When aqueous-phase [Pt(C3H4N2)(OH)4(H2O)] (octahedral, singlet, ligand bound by 1 ring N, protonated at ring N; ligand, in any protonation state: imidazole) is calculated with ωB97M-V/SMD//B3LYP-D4 with no outer waters, the Wiberg bond order from Pt to the ligand's ring N is 0.40, the lowest Wiberg bond order from Pt to hydroxide is 0.46, the highest Wiberg bond order from Pt to hydroxide is 0.61 and the Wiberg bond order from Pt to water is 0.27.